Within r²SCAN, the (100) surface of Cd$_{4}$FeOSe$_{4}$ in I-4 (4.5 Å thick) is found to have a largest spin moment on one atom of 3.675 μB.
Within HSE06, HfTa$_{7}$C$_{8}$ in P2/m is found to have a density of states within about 0.4 eV of the Fermi level of 0.252 states/eV per atom.
The (100) surface of Co2Pd2Ni3 in Imm2 (3.9 Å film) was studied in r²SCAN, where its surface energy equals 2.10 J/m².
Within HSE06, the (110) surface of GaGe$_{2}$Sb in I-42d (8.4 Å thick) (remark: doubtful: it includes the strain energy of another functional's geometry) is found to have a surface energy of 0.78 J/m².
N$_{\mathrm{O}}$ (next to 1 As and 3 H) in NaH$_{4}$AsO$_{5}$ in P2$_{1}$/m (with 5% nitrogen) was studied in PBEsol, where its net spin moment of the cell equals 1 μB.
Within HSE06, EuCdPb in P6$_{3}$mc (remark: doubtful: it includes the strain energy of another functional's geometry) is found to have a formation energy of -0.52 eV per atom.
The (110) surface of Mg$_{2}$Zr$_{2}$Ti in I4/mmm (8.5 Å thick) was studied in SCAN+rVV10 (remark: doubtful: it includes the strain energy of another functional's geometry), where its surface energy equals 1.58 J/m².
Within BEEF-vdW, S$_{\mathrm{N}}$ in Hf$_{4}$BN$_{2}$ in Cmcm (1 of 12 replaced) (remark: doubtful: it includes the strain energy of another functional's geometry) is found to have a substitution energy of 1.79 eV.
V$_{\mathrm{Y}}^{0}$ in YZrSe$_{3}$ in P-1 (30-atom host supercell, chemical potentials taken from the elemental phases) was studied in PBEsol, where its formation energy equals 3.64 eV.
Within PET-OMAD-S (machine-learned potential), Cd$_{2}$SnS$_{4}$ in I-4 is found to have a volume of 24.8 Å³ per atom.
Within PBEsol, the (010) surface of MgCdZnTe3 in Imm2 (6.7 Å film) is found to have an electron affinity of 3.62 eV.
Within PET-OMat-S (machine-learned potential), a neutral Mo vacancy in HfMoSi in Pnma (24-atom cell, from the pure elements) is found to have a formation energy of 2.60 eV.